Computed values

gaseous LaCp2(SH), name: bis(cyclopentadienyl)(sulfanyl)lanthanum | ωB97M-V//ωB97X-D3(BJ) | S 3p share of the orbital emptied by vertical ionization 85 % | La 5d share of the orbital emptied by vertical ionization 7 % | C 2p share of the orbital emptied by vertical ionization 6 % | root-mean-square radius of the orbital emptied by vertical ionization 1.7 Å
bare GaN(10-10), ordered monolayer of the phosphonic acid C12H24F3O3P (R-PO(OH)2 → RPO3H* + H*, R = 12,12,12-trifluorododecyl, H* on a surface anion), 4.06 molecules per nm², 2 per cell | BEEF-vdW on rev-vdW-DF2 geometries (remark: this kind of calculation missed its lab check; such changes were mostly too negative; protons moved, so the layer isn't quite the equation's product) | change in work function on coating (the step in the vacuum level, with no band bending) 2.26 eV
wurtzite Al0.67Sc0.33N(0001) film sandwiched between two Mo(110) electrodes under short-circuit boundary conditions, 8 cation planes thick, ordered alloy with zigzag chains of the rarer cation, bcc Mo strained to fit the film, abrupt single-domain model, with Al in place of the metal of the electrode's first plane at its top interface | PBEsol with a finer k-mesh on r2SCAN+rVV10 geometries (remark: not checked against measurements; an electrode reconstructed) | energy difference between the polarities (polarized up minus down) -0.06 J/m²
β-Si3N4(0001) terminated with 6.0 NH2 and 6.0 NH groups per nm², reaction N-H* + Nb(OEt)5 → N-Nb(OEt)4* + EtOH (first ligand exchange), 1.50 nm² cell | transition-state theory on rev-vdW-DF2//r2SCAN+rVV10 (remark: r2SCAN+rVV10 missed its lab check on barriers; the products lie above the transition state) | log10 of the rate constant of crossing the barrier in s⁻¹ (from the adsorbed state, 100 °C) 3.5 | log10 of the rate constant of crossing the barrier in s⁻¹ (from the adsorbed state, 200 °C) 5.5 | log10 of the rate constant of crossing the barrier in s⁻¹ (from the adsorbed state, 300 °C) 6.8 | log10 of the rate constant of crossing the barrier in s⁻¹ (from the adsorbed state, 400 °C) 7.7
clean Mo(110), band of the symmetric C-H stretch of CH3 bonded to C (2 modes per cell) at the reacting site after the step Ru(dmbd)(CO)3 → Ru(dmbd)(CO)2* + CO* (dmbd = 2,3-dimethylbutadiene), 1.1 nm² cell | r2SCAN+rVV10 (remark: such values missed their lab check in r2SCAN+rVV10; the product may have lower forms) | harmonic wavenumber (intensity-weighted mean) 3012 cm-1 | anharmonic wavenumber (Morse estimate) 2885 cm-1 | harmonic wavenumber with D in place of H 2167 cm-1
tantalum disilicide (TaSi2) (P6222, no. 180), free-standing [10-10] nanowire (d = 0.97 nm), 42 atoms per repeat, as Ta14Si28, 300 K, current along the wire | r2SCAN meta-GGA (remark: not checked against measurements; partly reconstructed from the ideal cut) | ballistic conductance (Fermi level shifted by -0.2 eV) 2.88 G₀ | ballistic conductance (Fermi level shifted by -0.1 eV) 2.05 G₀ | ballistic conductance (Fermi level shifted by +0.1 eV) 3.14 G₀ | ballistic conductance (Fermi level shifted by +0.2 eV) 2.36 G₀
O absorbed interstitially just under the (10-11) surface of Ru, 1.5 O atoms/nm², most stable site up to 2.15 Å deep | BEEF-vdW on rescaled rev-vdW-DF2 geometries (remark: the same calculation in rev-vdW-DF2 missed its lab check on pure metals) | absorption energy (O taken from gaseous H2O minus H2, negative if exothermic) 2.62 eV | energy relative to O on the surface 3.09 eV
F2 on the hydroxylated (111) surface of cubic bixbyite In2O3, 3.4 bridging OH nm⁻², coverage 0.56 per nm², intact | r2SCAN+rVV10 (remark: partly dissociated, with a bond stretched by over 18%; at best metastable, as a reacted form is lower in r2SCAN+rVV10) | shortest bond from adsorbate F to surface In 2.39 Å | shortest hydrogen bond (O-H···F, from the surface's H to the acceptor) 1.90 Å | largest change in F-F bond length on adsorption 0.319 Å
bare 4H-polytype SiC(11-20), surface Si atom (bonded to 3 C, and to N of the adsorbate; level with the adsorbate-free surface's top heavy atom) beside intact adsorbed pyridine, coverage 0.93 per nm² | r2SCAN on r2SCAN+rVV10 geometries | Bader charge of Si (ground state) 2.87 e | Bader charge of Si (with the core hole, counting its charge) 2.17 e
elementary step SiH3Cl* → SiH3* + Cl* on the Si-precovered (7.6 per nm²) Si-terminated IrSi(011) surface, axes b < a < c, 1.57 nm² cell | optB88-vdW//rev-vdW-DF2 (remark: the same calculation in rev-vdW-DF2 missed its lab check on clean surfaces' barriers) | activation barrier from the adsorbed reactant 0.58 eV | energy of the transition state relative to the gas-phase reactant 0.12 eV
amorphous In-Ga-Zn oxide (In:Ga:Zn = 1:2:1), Ga atom (bonded to 4 O; to 5 O without the defect; 3.40 Å from the defect) at interstitial H (charge -1; as H on metal; nearest metals In at 1.7 Å, Ga at 1.8 Å, Ga at 2.5 Å, Zn at 3.1 Å and Ga at 3.4 Å) | LAK on r2SCAN geometries (remark: such values missed their lab check; a learned potential made the glass; usually not the lowest form at this charge; includes a lasting rearrangement of the glass) | quadrupole coupling C_Q of ⁷¹Ga 18.4 MHz
gaseous ZrF4, name: zirconium tetrafluoride | binary-encounter-Bethe (BEB) theory on G0W0 levels//ωB97X-D3(BJ) (remark: not checked against measurements) | total electron-impact ionization cross section at 20 eV 1.24 Å² | total electron-impact ionization cross section at 30 eV 3.71 Å² | total electron-impact ionization cross section at 50 eV 6.41 Å² | total electron-impact ionization cross section at 70 eV 7.67 Å² | total electron-impact ionization cross section at 100 eV 8.30 Å² | total electron-impact ionization cross section at 200 eV 7.69 Å²
tantalum monophosphide (TaP) (I41md, no. 109), suspended (001)-oriented film, 1.14 nm in thickness,, 8 atomic layers, unlike faces with the top one Ta-terminated, with 9 Cl atoms/nm² adsorbed in an ordered layer on the top face | PBEsol on rescaled r2SCAN geometries (remark: not checked against measurements) | adsorption energy per Cl atom (against ½ Cl2, negative if bound, without zero-point energy) -3.51 eV
fluorinated m-ZrO2(001) with 7.5 bridging F/nm², C atom (in C3H9Si; bonded to 3 H and Si; C-Si 1.86 Å; one of 2 alike) of reacted SiMe3Cl (split into C3H9Si (on O) and Cl (on Zr)), coverage 0.93 per nm² | r2SCAN ΔSCF on r2SCAN+rVV10 geometries (remark: not checked against measurements; other products may be lower) | core-level C 1s binding-energy shift (relative to C bonded to 3 H and Si in gaseous SiMe3Cl) -0.98 eV | initial-state part of the C 1s shift (relative to C bonded to 3 H and Si in gaseous SiMe3Cl) 0.07 eV | final-state (screening) part of the C 1s shift (relative to C bonded to 3 H and Si in gaseous SiMe3Cl) -1.05 eV
Si at the coincidence-site interface joining Cu(001) to TiN(001), substituting on the most open Cu site, one solute atom per 0.83 nm², matched at 13:9 surface cells, rotated by 33.7°, TiN strained by 1.5% and 1.5% | r2SCAN meta-GGA (remark: not checked against measurements; an idealized interface, with no sites tried inside the TiN) | segregation energy from a substitutional site in bulk Cu (negative if bound) 0.05 eV
gaseous acetic acid (AcOH), C atom (bonded to 3 H and C), isolated molecule | CCSD(T) with a fixed core hole on r2SCAN+rVV10 geometries | core-level C 1s binding-energy shift (relative to C bonded to 4 H in gaseous CH4) 0.72 eV